PW91 predicts that ordered Mg2Si0.5Ge0.5 in #123 (remark: doubtful: it includes the strain energy of another functional's geometry) has an energy of mixing ΔE_mix (reference states: Mg2Si and Mg2Ge, both in space group Fm-3m) of 0.168 meV atom⁻¹.